Calculated properties

Na4H4TeS3 [Cm] / DFT-r2SCAN / formation energy -0.6 eV per atom
Cd<sub>3</sub>Hg<sub>2</sub>Se<sub>2</sub>Te<sub>3</sub> [R3m, #160] / DFT-PBEsol (remark: without LO-TO splitting) / highest zone-center phonon frequency 184 cm⁻¹
Sc<sub>2</sub>Nb<sub>2</sub>O<sub>7</sub> [C2/m, #12] / HISS / volume 14 Å³ per atom
BeHg<sub>2</sub>Se<sub>2</sub>Te [Imm2, #44] / DFT-PBEsol / density 7.410 g/cm³ / mean distance to the nearest neighbour 2.400 Å / lattice constant a 4.183 Å / lattice constant b 12.34 Å / lattice constant c 6.039 Å / mean distance from the Be site to its 4 nearest neighbours 2.341 Å